Simulation summary

compound	symmetry	case	functional	remark	result
low-density a-InGaZnO4 (ρ = 4.75 g/cm³)	-	nearest metal to an H on metal at an O vacancy holding two H (charge 0)	r2SCAN ΔSCF	not checked against measurements; a learned potential made the glass	In 3d binding energy minus its mean over In atoms in the defect-free film, highest of 5 sites where the atom in question is In 0.24 eV; site-to-site variation (1σ) in the In 3d core-level shift across the 5 sites where the atom in question is In 0.15 eV; average Zn 2p chemical shift at 5 zinc sites from the mean zinc binding energy in the defect-free film 0.06 eV; minimum Zn 2p core-level binding-energy shift over 5 Zn sites (relative to the Zn mean in the defect-free film) -0.50 eV; Zn 2p binding energy minus its mean over Zn atoms in the defect-free film, highest of 5 sites where the atom in question is Zn 0.41 eV; site-to-site variation (1σ) in the Zn 2p core-level shift across the 5 sites where the atom in question is Zn 0.39 eV
amorphous In-Ga-Zn oxide (In:Ga:Zn = 1:2:1)	-	Ga atom (neighbours O at 1.85, 1.91 and 1.93 Å; nearest metal Zn at 2.96 Å; 1.78 Å from the defect) with the most spin in its sphere at an O vacancy (charge +1; the missing O was bonded to 1 In and 2 Ga; nearest metals Ga at 1.8 Å, Ga at 2.3 Å, In at 3.3 Å, In at 3.3 Å and Ga at 3.5 Å)	HSE06 on r2SCAN geometries	not checked against measurements; a learned potential made the glass; this method's Ga and In couplings were 30 to 70% too small in two measured radicals; the isotropic part lacks core polarization; this form is never the stable one in HSE06	isotropic ⁶⁹Ga hyperfine interaction A_iso 3687 MHz; principal value of A(⁶⁹Ga) with the smallest magnitude 3602 MHz; principal value of A(⁶⁹Ga) with the second-largest magnitude 3603 MHz; ⁶⁹Ga hyperfine tensor eigenvalue of greatest magnitude 3855 MHz
reaction Co(CH3CH(CH2)CH3)(tmeda)Cl* → Co(tmeda)Cl* + CH3CH(CH2)CH3* on Al/Co-terminated CoAl(110)	-	tmeda: tetramethylethylenediamine	rev-vdW-DF2	this method missed its lab check; a bond is so stretched that an adsorbate may be little more than its pieces; the barrier may be far too high, as the path may not begin at the reactant's lowest pose	E_TS − E_IS, with the adsorbed reactant as initial state 0.70 eV
the reaction NH2N* → NH2* + N* on Ru(10-11)	-	-	harmonic transition-state theory on RPBE//rev-vdW-DF2	-	log10 of the rate constant of the forward reaction in s⁻¹ at 200 °C 6.4; log10 of the rate constant of the forward reaction in s⁻¹ at 300 °C 7.5; log10 of the rate constant of the forward reaction in s⁻¹ at 400 °C 8.2; log10 k_b (s⁻¹ per site, unit coverages) at 300 °C -6.8
five-coordinate site of α-AlF3(01-12)	-	reaction AlCl* + F* + SiCl4(g) → AlCl2* + SiFCl3(g) at a top Al atom (originally bonded to 5 F), 1.92 nm² cell	rev-vdW-DF2//r2SCAN+rVV10	not checked against measurements; a state may be metastable	energy of reaction for ligand uptake 0.06 eV
CH3CH(CH3)NCHCHNH* → CH3CH(CH3)NCHCHN* + H* on Ni/Si-terminated NiSi(111)	-	-	r2SCAN+rVV10//rev-vdW-DF2	the same calculation in rev-vdW-DF2 missed its lab check	transition-state energy referenced to the vapour-phase reactant -2.67 eV
gaseous ZrOCl⁺	-	singlet, cation of: chlorooxozirconium	ωB97X-D3(BJ)	-	zirconium–oxygen distance 1.681 Å; zirconium–chlorine distance 2.279 Å; Cl-Zr-O bond angle 108 °
H-covered Si(111)	-	reaction SiHSiH3(g) + H* → SiH2(SiH3)* (insertion in a surface bond) at a surface Si atom, 1.15 nm² cell	rev-vdW-DF2//r2SCAN+rVV10	not checked against measurements; a structure isn't fully relaxed	reaction energy relative to the separated reactants -2.81 eV
amorphous HfO2 film surface with an areal OH density of 6.7/nm²	-	reaction OH* + HCOOH → O2CH* + H2O, 1.19 nm² cell, gas at 10 Pa	transition-state theory on r2SCAN+rVV10	this method missed its lab check on sticking probabilities; an upper limit; no saddle was found; one patch of a glass that a learned potential made	log10 of the probability of reaction per gas-surface collision at 250 °C 0.0
zinc-blende gallium phosphide	F-43m	Ga_i center, charge 0, spin 1/2, about Cs symmetry, nucleus: P with 4 Ga at 2.36 to 2.38 Å, 3.45 Å from the atom with the most spin, mean of 2 alike	r2SCAN on HSE06 geometries	this charge is never the stable one; the state is in doubt; the isotropic part lacks core polarization	isotropic component of the phosphorus-31 hyperfine tensor 63.6 MHz; ³¹P anisotropic hyperfine coupling constant b (A∥ = a + 2b) 3.00 MHz
an isolated pair of neutral Li and Ru atoms	-	lowest electronic state found, spin-unrestricted	scalar-relativistic r2SCAN	-	mean-square total spin ⟨S²⟩ at a distance of 1.4 Å 1.27; mean-square total spin ⟨S²⟩ at a distance of 1.5 Å 3.75; mean-square total spin ⟨S²⟩ at a distance of 1.6 Å 3.75; mean-square total spin ⟨S²⟩ at a distance of 1.8 Å 3.80; mean-square total spin ⟨S²⟩ at a distance of 2 Å 3.81
the reaction Ru(acac)3* → Ru(acac)2* + acac* on Al-terminated RuAl(100) precovered with 1.2 acac per nm²	-	1.61 nm² cell, acac: acetylacetonate	r2SCAN+rVV10//rev-vdW-DF2	the same calculation in rev-vdW-DF2 missed its lab check on clean surfaces' barriers; the path may rise further; only an estimate, as no saddle converged	E_TS − E_IS, with the adsorbed reactant as initial state 0.03 eV
beta-silicon nitride	P63/m	Hf_Si-Mg_Si, charge 0, C1 symmetry	DFT-r2SCAN	-	average distance between the defect Mg atom and 3 neighboring N atoms 1.916 Å; net spin magnetic moment 0 μ_B
gaseous PMe2(NCO)	-	name: (isocyanato)dimethylphosphine	ωB97M-V//ωB97X-D3(BJ)	-	cation relaxation energy (E_relaxed − E_neutral geometry) -0.71 eV
the gas-phase reaction ZrI4 + H2S → ZrI3(SH) + HI	-	-	ωB97M-V//PBE0-D3(BJ)	not checked against measurements; the barrier from the reactants' complex may be much higher	one-step activation enthalpy at 298 K relative to the separated reactants 66.5 kJ mol⁻¹; single-step Gibbs energy of the transition state relative to separated reactants at 298 K and 1 bar 105 kJ mol⁻¹; single-step Gibbs energy of the transition state relative to separated reactants at 500 K and 1 bar 133 kJ mol⁻¹; single-step Gibbs energy of the transition state relative to separated reactants at 700 K and 1 bar 159 kJ mol⁻¹
gas-phase reaction Si(CH3)3(N(C(CH3)(NCH3))(CH3)) → Si(CH2)(CH3)(N(C(CH3)(NCH3))(CH3)) + CH4	-	-	optB88-vdW//PBE0-D3(BJ)	the same calculation in ωB97M-V missed its lab check on main-group barriers	enthalpy of activation at 298 K for a single step 299.2 kJ mol⁻¹